A (001) slab of MgO (about 8 Å thick, with nickel in place of the outermost magnesium) was studied in DFT-PBEsol, where its net magnetic moment μ equals 0.43 μ_B/atom.